We ran DFT (r2SCAN) on ordered GeAs₀.₅P₀.₅ (space group Amm2, no. 38) (superlattice period 1 + 1) and found that its ρ is 5.450 g cm⁻³, its mean nearest-neighbour distance is 2.437 Å, its lattice parameter a is 5.087 Å, its length of lattice vector b is 5.149 Å, its cell parameter along the c axis is 5.843 Å and its mean bond length at the P site for 5-fold coordination is 2.560 Å.
When MnNNi (space group P2/m, no. 10) (superlattice period 1 + 1) is calculated with DFT (PBEsol), the ρ is 7.642 g cm⁻³, the mean nearest-neighbour distance is 1.857 Å, the lattice parameter a is 4.339 Å, the length of lattice vector b is 2.763 Å, the cell parameter along the c axis is 4.636 Å and the ∠(a, c) of the conventional cell is 93.40 deg.
When C₃Nb₂W₂ (space group C2/m, no. 12) is calculated with DFT (r2SCAN), the ρ is 11.78 g cm⁻³, the mean nearest-neighbour distance is 2.132 Å, the lattice parameter a is 10.33 Å, the length of lattice vector b is 3.094 Å, the cell parameter along the c axis is 5.292 Å and the ∠(a, c) of the conventional cell is 100.7 deg.
We ran DFT (r2SCAN) on SnPbTe2 (space group P-6m2) (2 + 2 superlattice) and found that its ρ is 7.046 g cm⁻³, its mean nearest-neighbour distance is 3.239 Å, its lattice parameter a is 4.475 Å, its cell parameter along the c axis is 15.79 Å, its mean bond length at the Pb site for 6-fold coordination is 3.280 Å and its mean bond length at the Sn site for 6-fold coordination is 3.223 Å.
We ran DFT (r2SCAN) on wolframite-type MnMoO₄ (remark: not the ground state) and found that its ρ is 5.283 g cm⁻³, its mean nearest-neighbour distance is 1.873 Å, its lattice parameter a is 4.757 Å, its length of lattice vector b is 5.731 Å, its cell parameter along the c axis is 4.955 Å and its ∠(a, c) of the conventional cell is 90.58 deg. In experiments on MnMoO4 (α, C2/m), the density is 4.02 g/cm³.
We ran DFT (r2SCAN) on rock salt PbSe (space group Fm-3m, no. 225) and found that its ρ is 8.059 g cm⁻³, its mean nearest-neighbour distance is 3.089 Å, its lattice parameter a is 6.179 Å and its mean bond length at the Se site for 6-fold coordination is 3.089 Å. As measured, it has a density of 8.1 g/cm³ (clausthalite, cubic, single crystal) and a = 6.14 Å (rock salt, 298 K).
We ran DFT (r2SCAN) on Ir₃Ni₃Zr₂ (space group Pmmm, no. 47) and found that its ρ is 13.54 g cm⁻³, its mean nearest-neighbour distance is 2.706 Å, its lattice parameter a is 3.866 Å, its length of lattice vector b is 3.888 Å, its cell parameter along the c axis is 7.628 Å and its mean bond length at the Zr site for 12-fold coordination is 2.727 Å.
When C₂W (space group R-3m, no. 166) is calculated with DFT (r2SCAN), the ρ is 13.46 g cm⁻³, the mean nearest-neighbour distance is 1.881 Å, the lattice parameter a is 2.727 Å, the cell parameter along the c axis is 11.95 Å and the mean bond length at the C site for 3-fold coordination is 1.679 Å.